{"formula": "TiV4Nb", "sg": "F-43m", "xc": "HSE", "min. optical phonon freq. at Γ (imag. as negative) [1/cm]": -93.92}
{"formula": "rhombohedral ScNb3Co8", "sg": "R3m, No. 160", "xc": "MACE-MPA-0 (machine-learned potential)", "min. optical phonon freq. at Γ (imag. as negative) [1/cm]": 65.58}
{"formula": "hexagonal Y3PdNiCuAl3", "sg": "P-6, No. 174", "xc": "GGA-PBEsol", "min. optical phonon freq. at Γ (imag. as negative) [1/cm]": 108.2}
{"formula": "Ba3LaAg4", "sg": "P4/mmm", "xc": "PET-OMat-S (machine-learned potential)", "min. optical phonon freq. at Γ (imag. as negative) [1/cm]": 22.53}